Computed values

Crystal	Symmetry	System	Theory	Remark	E_surf [J m-2]
CuZnS2 (11-20)	No. 156	5.6 Å slab	DFT-PBE	-	0.4
lautite (CuAsS)	-	(100) surface plane, 22.5 Å slab	DFT (LDA)	doubtful: it includes the strain energy of another functional's geometry	0.7